* ZnBiO2Cl [P4mm], compare: mixture: RPBE V0 (RPBE) 19.50 Å³/atom, RPBE formation energy -1.199 eV atom⁻¹